The (110) face of Mn3 Nb2 Ta1 (space group No. 123) (6.4 Å thick layer) was studied in PBEsol, where its density of states within about 0.2 eV of the Fermi level equals 1.047 states/eV per atom, its spin polarisation near the Fermi level equals -39.49 % and its largest spin moment on one atom equals 1.699 μB.
A neutral Os-site vacancy (V_Os) in Ba2 H6 Os1 (space group No. 225) (supercell size: 36 atoms) was studied in TASK, where its net spin moment of the cell equals 2 μB and its largest spin moment on one atom equals 0.651 μB.